Computed values

When LaPtAl [No. 11] (temperature: 1200) is calculated with PET-MAD, the average linear CTE (300–1200 K, MD with a universal MLIP) is 14.1 ppm/°C and the axial CTE anisotropy α$_{max}$ − α$_{min}$ (300–1200 K, universal MLIP MD) is 37.3 ppm/°C.
When TbLuCF$_{2}$ [No. 156] (temperature: 1200) is calculated with PET-OMat, the average linear CTE (300–1200 K, MD with a universal MLIP) is 19.0 ppm/°C and the axial CTE anisotropy α$_{max}$ − α$_{min}$ (300–1200 K, universal MLIP MD) is 13.2 ppm/°C.
When CeVB4 [Cmmm] (temperature: 1200) is calculated with PET-OMat, by classical dynamics, the average linear CTE (300–1200 K, MD with a universal MLIP) is 9.1 ppm/°C.
When Cs$_{2}$TiW$_{3}$O$_{12}$ [No. 166] (temperature: 1200) is calculated with PET-MAD, the average linear CTE (300–1200 K, MD with a universal MLIP) is 6.8 ppm/°C.
When Pa$_{2}$Ru$_{2}$Sn [No. 127] (temperature: 1200) is calculated with PET-MAD, the average linear CTE (300–1200 K, MD with a universal MLIP) is 2.0 ppm/°C.